Task: estimate the HSE06 on r²SCAN geometries result for an O atom (of a hydroxyl; neighbours In at 2.12 Å (which has 6 O), In at 2.22 Å (5 O); H at 0.974 Å; 0.97 Å from the defect) at interstitial H (charge -1; as a hydroxyl; nearest metals In at 2.4 Å, In at 2.5 Å, Zn at 2.6 Å, Zn at 2.8 Å and Ga at 3.1 Å) in low-density a-InGaZnO4 (ρ = 5.24 g/cm³) (remark: such values missed their lab check; a learned potential made the glass; metals trap two of the electrons, and in HSE06 such forms are almost never as stable as charge +1; includes a lasting rearrangement of the glass; the sign means little, as η is near 1).
Answer: C_Q(¹⁷O) 6.05 MHz and quadrupolar asymmetry parameter ηQ 0.71

Task: estimate the r²SCAN+rVV10 with HSE06 band edges result for substitutional Ru on the In site (Ru(In)) in In3AlAs4 in P-43m (ordered alloy, under the most favorable growth conditions for the defect, Δμ_Ru = -0.63 eV and Δμ_In = -0.34 eV relative to the elemental phases) (remark: not converged with the cell's size; not checked against measurements).
Answer: formation energy at the VBM for charge state +2 2.21 eV

Q: What does ωB97M-V/C-PCM//B3LYP-D4 give for the aqueous cleavage of the Si-N bond of Si(NH2)3-N(CH3)SiH3 (a cluster model of SiCN) by acid hydrolysis with H3O⁺ (3 further explicit waters, etchant at 1 mol/L, an alternative to the lowest path found, associative path) (remark: this method missed its lab check; ωB97M-V's Si-N barriers are far below those from measured etch rates)?
A: The Gibbs free energy barrier at 25 °C (largest rise from the reactants or any preceding minimum) is 80.6 kJ mol⁻¹.

Task: estimate the r²SCAN on HSE06 geometries result for the vacancy–vacancy complex (v(Al)–v(O)) in θ-Al2O3 in C2/m (charge 0, spin 1/2, on the Al site with 4 O at a mean 1.77 Å and the O site with 3 Al at a mean 1.83 Å, about Cs symmetry, nucleus: O with 4 Al at 1.81 to 2.03 Å, 2.61 Å from the atom with the most spin, mean of 2 alike) (remark: in a test radical the isotropic part was over 25% off the all-electron value).
Answer: isotropic ¹⁷O HFCC -8.78 MHz and anisotropic ¹⁷O hyperfine coupling constant b (A∥ = a + 2b) -6.36 MHz

Q: What does PBE0-D3(BJ) on r²SCAN+rVV10 geometries give for the reaction Si-CH3 + HCl → Si-Cl + CH4 of one molecule with one Si-CH3 bond in amorphous organosilicate dielectric (SiCOH) averaging 0.67 methyl groups per silicon atom (simulated as Si27C18O45H54) (one typical bond, r = 1.85 Å, θ(Si–C–X) = 108°/112°/113°, nearest neighbors of attacked Si: 3 O and 1 C, of leaving C: 3 H and 1 Si) (remark: the glass is a bond-switching model)?
A: The theoretical electronic gap of the cell at k = 0 before the gas molecule enters is 7.91 eV, the theoretical HOMO–LUMO gap of the reactant-complex cell at Γ is 7.94 eV, the theoretical zone-center band gap of the transition-state supercell is 5.68 eV and the theoretical supercell band gap at Γ in the product state is 7.91 eV.

Task: estimate the a collision-limit estimate on ωB97M-V//PBE0-D3(BJ) result for the gas-phase reaction PbEt4 → PbEt3 + Et (remark: not checked against measurements).
Answer: log10 of the upper-bound first-order rate constant (s⁻¹) in the high-pressure limit at 200 °C -4.6, log10 of the upper-bound first-order rate constant (s⁻¹) in the high-pressure limit at 300 °C -0.3 and log10 of the upper-bound first-order rate constant (s⁻¹) in the high-pressure limit at 400 °C 2.6

Task: estimate the DD-PBE0 on HSE06 geometries result for the vacancy–H complex (v(Si)–H(i)) in zinc blende SiGe in F-43m (ordered alloy, q = 0, S = 1/2, near-Cs symmetry).
Answer: combined contribution of all germanium atoms to the net spin magnetisation 0.64 electrons, combined contribution of all hydrogen atoms to the net spin magnetisation 0.04 electrons and combined contribution of all silicon atoms to the net spin magnetisation 0.32 electrons

Task: estimate the r²SCAN+rVV10 result for the reaction [C4H10O3P]H* + HfCl4 → [C4H10O3P]HfCl3* + HCl at a full inhibitor layer of butylphosphonic acid (bound by BuPO3H2 + OH* → PC4H10O3* + H2O; 4.5 per nm²) on hydroxylated monoclinic ZrO2(-111), with 4.5 bridging OH per nm² (1.33 nm² cell) (remark: an unconfirmed saddle; the reference layer relaxed to a lower form).
Answer: reacting H-Cl distance at the transition state 1.45 angstrom, reacting Hf-O distance at the transition state 2.06 angstrom, reacting O-H distance at the transition state 1.42 angstrom and reacting Hf-Cl distance at the transition state 2.68 angstrom

Task: estimate the r²SCAN+rVV10 result for t-phase HfO2 (space group P42/nmc) with 12.5 cation% Ti (Hf28Ti4O64 SQS supercell, one configuration, matched to the polar phase's (111) plane at -2% biaxial strain, own lowest-energy orientation) (remark: not checked against measurements; the tetragonal cell is distorted, and is tetragonal only on average; the atoms moved further after the cell was relaxed, which leaves some stress).
Answer: theoretical energy band gap (counting any defect levels) 3.45 eV

Task: estimate the transition-state theory on rev-vdW-DF2//r²SCAN+rVV10 result for the reaction Si3H8 → SiH(SiH3)2* + H* (opening one of the surface's Si-Si bonds) on Si(100)-(2×1) with H-Si-Si-H surface dimers (one H per dimer atom) (supercell area 1.18 nm², p_gas = 10 Pa) (remark: this method missed its lab check on sticking probabilities; with estimated vibrations).
Answer: log₁₀ of the net reaction rate per surface site (s⁻¹) at 150 °C, side reactions ignored -20.6, log₁₀ of the net reaction rate per surface site (s⁻¹) at 250 °C, side reactions ignored -16.6, log₁₀ of the net reaction rate per surface site (s⁻¹) at 350 °C, side reactions ignored -13.8 and log₁₀ of the net reaction rate per surface site (s⁻¹) at 450 °C, side reactions ignored -11.8

Task: estimate the ωB97M-V//ωB97X-D3(BJ) result for the dissociative attachment of a free electron to InOF (gas phase, products InO⁻ and F) (remark: not checked against measurements).
Answer: Eth (thermochemical, 0 K) 1.78 eV

Q: What does r²SCAN+rVV10//rev-vdW-DF2 give for the reaction MoCl5* + SiH3* → MoCl4* + SiH3Cl* on Si-terminated hexagonal MoSi2(10-11) (remark: this method puts whole depositions too far uphill; the surface itself rearranges)?
A: The reaction energy with each species adsorbed separately is 0.74 eV.